First-principles data

According to PET-OMat-S+D3(BJ) (machine-learned potential), a neutral Al interstitial in Al4GeO8 (C2/m) (26-atom cell, from the pure elements) has a defect formation energy of 0.40 eV.

At the DFT-PBEsol level, a neutral Ti vacancy in Ba2 O6 Ti1 Zr1 (Fm-3m, #225) (40-site supercell, all Δμ = 0 relative to the elemental phases) shows a defect formation energy of 15.64 eV.

At the AM05 level, a neutral W vacancy in 2H-WSe2 (in the selenium-rich limit, using a cell of 24 atoms) (remark: doubtful: it includes the strain energy of another functional's geometry) shows a defect formation energy of 3.20 eV.

At the PET-OMat-S (machine-learned potential) level, a neutral S interstitial in Pb5S3Se2 (C2/m) (30-atom cell, from the pure elements) shows a defect formation energy of 1.20 eV.